- W₂CuGaAl₄ (P-4m2): Meep, on r2SCAN polarization extinction ratio (PER) of the wire grid at 365 nm 53.9 dB, wire grid polarizer transmission (365 nm) 57 %
- NaBa3Pd3Si20 (Pm-3n): Meep, on r2SCAN polarization extinction ratio (PER) of the wire grid at 365 nm 36.2 dB, wire grid polarizer transmission (365 nm) 64 %
- TiW₃Cu (P4/nmm): Meep, on r2SCAN polarization extinction ratio (PER) of the wire grid at 365 nm 36.9 dB, wire grid polarizer transmission (365 nm) 65 %
- Sr₃Mg₂CdZn₃Sb₆ (Pnma): Meep, on r2SCAN with the gap of HSE06 polarization extinction ratio (PER) of the wire grid at 365 nm 42.8 dB, wire grid polarizer transmission (365 nm) 62 %
- Y₂TaReB₈ (Pmc2₁): Meep, on r2SCAN with the gap of HSE06 polarization extinction ratio (PER) of the wire grid at 365 nm 35.5 dB, wire grid polarizer transmission (365 nm) 64 %
- ullmannite-type BiIrS: Meep, on r2SCAN with the gap of HSE06 polarization extinction ratio (PER) of the wire grid at 365 nm 46.6 dB, wire grid polarizer transmission (365 nm) 60 %
- Ta₂Ir₂InSb (I-42d): Meep, on r2SCAN with the gap of HSE06 polarization extinction ratio (PER) of the wire grid at 365 nm 49.6 dB, wire grid polarizer transmission (365 nm) 57 %
- rhodium vanadate (P4₃), gap: G0W0, wavelength: 365, period: 100, width: 30, height: 150: Meep, on r2SCAN+U with the gap of G₀W₀@r2SCAN polarization extinction ratio (PER) of the wire grid at 365 nm 14.6 dB, wire grid polarizer transmission (365 nm) 70 %